{"formula": "monoclinic ZrO2", "sg": "P21/c", "xc": "PBEsol", "remark": "doubtful", "m_h* (harmonic average over directions) [mₑ]": 2.732}
{"formula": "TaMoW4", "sg": "C2/m", "xc": "N12", "density of states within about 0.2 eV of the Fermi energy [states/eV per atom]": 0.415}
{"formula": "Ga6NP4As", "sg": "P3m1, #156", "xc": "MACE-MPA-0 (machine-learned potential)", "formation energy [eV per atom]": -0.3}
{"formula": "BaLuTe2F", "sg": "P4/mmm, #123", "xc": "HSE06", "formation energy [eV per atom]": -2.4}
{"formula": "BaSr4La4", "sg": "I4/mmm", "xc": "PBEsol", "density of states within about 0.2 eV of the Fermi energy [states/eV per atom]": 1.685, "G_VRH [GPa]": 9.80, "polycrystalline Young's modulus (Hill) [GPa]": 24.87, "single-crystal elastic constant C11 [GPa]": 34.32, "single-crystal elastic constant C12 [GPa]": 3.55, "single-crystal elastic constant C13 [GPa]": 15.28}
{"formula": "LiZrNiIn", "sg": "P4/nmm, #129", "xc": "vdW-DF", "formation energy [eV per atom]": -0.2}
{"formula": "chalcopyrite zinc tin diarsenide", "case": "+1.6% strain applied along the [110] axis", "experimental value": "unstrained ZnSnAs2 (I-42d): band gap 0.7 eV", "xc": "PBEsol", "calculated bandgap [eV]": 0.0}
{"formula": "ZnSnP14", "sg": "Pnma, #62", "case": "-3% strain applied along the [010] axis", "xc": "WC", "uniaxial stress (+ tensile, − compressive) [GPa]": -5.096}
{"formula": "C5H5FBrN", "sg": "P21/m", "case": "at 3 GPa", "xc": "DD-r2SCANH", "calculated minimum vertical band gap [eV]": 4.806}
{"formula": "Pb4CdS5", "sg": "I4/mmm, #139", "xc": "MACE-MPA-0 (machine-learned potential)", "volume [Å^3/atom]": 26}
{"formula": "PdNiSb4", "sg": "P4/mmm, #123", "xc": "TM", "volume [Å^3/atom]": 22}
{"formula": "In2GaB2N5", "sg": "Cm", "xc": "HSE06", "calculated minimum vertical band gap [eV]": 2.197}